Q: What does GGA-PBEsol give for InCdScO4 (space group R3m) (-1% biaxial strain in the (11-20) plane)?
A: The a is 3.477 Å, the c-axis lattice parameter is 27.06 Å, the density is 5.846 g/cm^3, the average nearest-neighbor distance is 2.102 Å, the shortest O nearest-neighbour distance is 2.039 Å and the longest O bond length in the first coordination shell is 2.274 Å.

Q: What does SCAN give for lanthanum scandate (space group R-3c)?
A: The harmonic average of the effective mass of holes over crystal directions is 0.865 mₑ.

Q: What does HSE06@PBE give for Zn4Te3S (space group P-43m) (-0.8% biaxial strain in the (001) plane)?
A: The calculated band gap E_g is 2.0 eV.

Q: What does GGA-PBE give for CrB-type calcium monosilicide (at 4 GPa)?
A: The electronic DOS in a window of about ±0.2 eV centered on the Fermi energy is 0.445 states/eV per atom.

Task: estimate the GGA-PBE result for PtIrMoW (space group Pmm2).
Answer: bulk modulus B_0 307 GPa

Task: estimate the r²SCAN result for Al4Ti8CN3 (space group P-3m1) (+2% biaxial strain in the (0001) plane, other dimensions held).
Answer: calculated band gap E_g 0.0 eV

Q: What does MACE-MPA-0 (machine-learned potential) give for Al5RuW2 (space group P4/mmm) (+1.12% shear strain between [100] and [001])?
A: The shear stress τ is 0.887 GPa.

Q: What does r²SCAN give for MgCdZn2Te4 (space group Cm) (-1.5% biaxial strain in the (001) plane)?
A: The longest Zn bond length in the first coordination shell is 2.659 Å and the lattice strain Δd/d_0 of the (001) planes is 1.530 %.